Simulation summary

When carbon substituting for oxygen together with added hydrogen near the amorphous SiO<sub>2</sub>/amorphous InGaZnO<sub>4</sub> interface (depth in a-SiO<sub>2</sub> = 1.2 Å, relative to interface 1) is calculated with hybrid DFT (HSE06) (remark: one site in one model; a metastable level; includes a wider rearrangement of the stack; an unsure charge correction; its depth differs with its charge; this method missed its lab check), the (+2/+1) charge transition level above the VBM of amorphous InGaZnO<sub>4</sub> is 1.53 eV. We ran DFT (r2SCAN) on near-interfacial O_i defect in an a-HfO<sub>2</sub>/a-InGaZnO<sub>4</sub> stack (within amorphous InGaZnO<sub>4</sub>, 4.5 Å off interface 2, attached to 2 O in charge state q = +2, to 1 In and 2 Zn in charge state q = -2) (remark: one site in one model; the glass itself may hold the carrier; not converged with the cell's size; the same calculation in HSE06 missed its lab check) and found that its (+1/0) charge transition level above the VBM of amorphous InGaZnO<sub>4</sub> is 0.54 eV.